Computed values

reaction CHCHCCHCHO* + O* → CCHCCHCHO* + OH* on the Ru(0001) surface; rev-vdW-DF2; length of the breaking C-H bond in the transition state: 1.49 angstrom; TS H···O distance (bond formation): 1.27 angstrom; TS imaginary mode frequency with a frozen slab (absolute value): 1625 cm-1; transition-state net Bader charge of the adsorbate: -1.80 e; ZPE(TS) − ZPE(reactant state): -0.10 eV